Task: estimate the r²SCAN with semicore states result for amorphous In-Ga-Zn oxide (In:Ga:Zn = 1:3:2) (defect-free) (remark: such values missed their lab check; a learned potential made the glass).
Answer: maximum mean magnitude of the ⁶⁷Zn nuclear quadrupole coupling constant C_Q over 8 quenched samples 24.4 MHz, 1σ variation of the mean ⁶⁷Zn C_Q magnitude across 8 quenched samples 1.2 MHz, mean size of the quadrupole coupling C_Q of ⁷¹Ga, mean over 8 quenched samples 17.5 MHz, mean size of the quadrupole coupling C_Q of ⁷¹Ga, lowest of 8 quenched samples 15.6 MHz, mean size of the quadrupole coupling C_Q of ⁷¹Ga, highest of 8 quenched samples 19.6 MHz and 1σ variation of the mean ⁷¹Ga C_Q magnitude across 8 quenched samples 1.2 MHz

Task: estimate the r²SCAN with semicore states result for the 24 Zn atoms in a-InZnO (In:Zn = 2:1) (defect-free, quenched sample 4) (remark: such values missed their lab check; a learned potential made the glass).
Answer: mean absolute ⁶⁷Zn quadrupolar coupling constant C_Q over all sites 20.2 MHz, average magnitude of C_Q(⁶⁷Zn) for the 16 Zn atoms bonded to 4 O 19.6 MHz and average magnitude of C_Q(⁶⁷Zn) for the 8 Zn atoms bonded to 5 O 21.6 MHz